orthorhombic Ir₂LiY₂ (Immm) was studied in PET-OMat-S (machine-learned potential), where its lowest optical-branch frequency at the BZ center (negative for an imaginary mode) equals 84.28 1/cm. Within r²SCAN, cubic Fe₅Hf (F4̄3m) (+3.6% uniaxial strain along [110], other dimensions held) (remark: without LO-TO splitting) is found to have a highest phonon wavenumber at q = 0 (without LO–TO splitting) of 385 1/cm. Within MS-B86bl, tetragonal GaHfTaZn (I4̄m2) is found to have a mean atomic volume of 16.7 Å3/atom. orthorhombic Ni₂V (Cmcm) was studied in PBEsol, where its net magnetization equals 0.16 Bohr magnetons per atom. orthorhombic Ca₂O₄Pd (Cmmm) was studied in HSE06, where its computed band-gap energy equals 2.87 eV. hexagonal Al₃AuSi₂Zr₃ (P6̄2m) was studied in PET-OMat-S (machine-learned potential) (remark: without LO-TO splitting), where its highest phonon wavenumber at q = 0 (without LO–TO splitting) equals 337 1/cm. Within rVV10, triclinic BrI₇O₂Te₂ (P1) is found to have a unit-cell edge length a of 8.027 Å, a length of lattice vector b of 8.138 Å, a lattice constant c of 8.301 Å, a crystallographic density D_x of 4.604 g/cm³ and an average nearest-neighbor distance of 2.524 Å. Within PBEsol, tetragonal ordered SrS₀.₈Te₀.₂ (I4/m) is found to have a static relative permittivity of 12.9. orthorhombic Al₂InN₆Sc₃ (Pmmm) was studied in PBEsol, where its electron effective mass equals 0.25 m_0. Within PBEsol, Ta3Mn2Fe (P4/mmm) is found to have a S-wave velocity of the polycrystalline material of 2.679 km/s and a Debye temperature (elastic) of 372.2 K. Within BEEF-vdW, trigonal Hf₂N₆NbTi₃ (P3̄m1) is found to have an average DOS within approximately ±0.4 eV of the Fermi level of 0.436 states/eV per atom. Rb2CsTeH (P4/mmm) was studied in PET-OMat-S (machine-learned potential), where its mean atomic volume equals 38.6 Å3/atom. rhombohedral Al₄As₄SZn (R3m) (+0.8% biaxial strain in the (0001) plane) was studied in r²SCAN, where its strain perpendicular to the (0001) plane equals -0.395 %. Within PET-MAD-S 1.6+D3(BJ) (machine-learned potential), rhombohedral NaScSeTe (R3m) is found to have a lowest optical-branch frequency at the BZ center (negative for an imaginary mode) of 111.8 1/cm. Co2Fe3 (C2/m) (+1.2% biaxial strain in the (001) plane) was studied in optB88-vdW, where its average DOS within approximately ±0.2 eV of the Fermi level equals 0.837 states/eV per atom, its spin polarization near the Fermi level equals -61.42 % and its max. atomic spin moment m_s equals 2.563 Bohr magnetons. Within SOGGA, pyrite-type MgSe₂ is found to have a mean atomic volume of 21.8 Å3/atom. orthorhombic CHf₂N₃Ti₂ (Imm2) (on the lattice of Ti2Nb2CN3) was studied in r²SCAN, where its average nearest-neighbor distance equals 2.141 Å and its average distance from the Hf site to its 6 nearest neighbors equals 2.184 Å. tetragonal AlInN₄Sc₂ (P4mm) (+2.25% biaxial strain in the (001) plane) was studied in PBEsol, where its E(ε) − E(0) equals 11.48 meV atom⁻¹ and its mean in-plane normal stress in the tension-positive convention equals 7.264 GPa. monoclinic Ag₂CsH₅K₂ (C2/m) (on the lattice of CsK2Na2H5) was studied in HSE12s+SOC, where its computed band-gap energy equals 2.52 eV. monoclinic Hf₂SSe₅Zr (Cm) (+2% biaxial strain in the (001) plane, other dimensions held) was studied in HSE06+D3, where its computed minimum direct band gap equals 2.122 eV, its E(ε) − E(0) equals 8.763 meV atom⁻¹ and its mean in-plane normal stress in the tension-positive convention equals 2.655 GPa. rhombohedral F₆HgLi₂Mg (R3) was studied in PBEsol, where its hole effective mass (harmonic mean over directions) equals 3.564 m_0, its G_H equals 23.76 GPa, its isotropic Young's modulus in the Voigt–Reuss–Hill (VRH) scheme equals 62.08 GPa, its elastic modulus C11 equals 101.3 GPa and its elastic modulus C12 equals 44.90 GPa. Within HISS, rock-salt InN (Fm3̄m) (-1% uniaxial strain along [111]) is found to have a computed minimum direct band gap of 3.014 eV, an E(ε) − E(0) of 1.399 meV atom⁻¹ and a σ (uniaxial, tension positive) of -3.669 GPa. Experimentally, unstrained InN (P63mc) has a band gap of 0.7 eV (approximate). Within r²SCAN, rhombohedral F₃Li₃MoO₃ (R3) (+2% biaxial strain in the (0001) plane, other dimensions held) is found to have an average nearest-neighbor distance of 1.907 Å, a distance from fluorine to the closest atom in its first coordination shell of 1.995 Å and a maximum first-shell bond length around fluorine of 2.138 Å. Within r²SCAN, orthorhombic CN₄Si₂ (Aea2) (+0.5% biaxial strain in the (001) plane) is found to have a computed band-gap energy of 4.93 eV.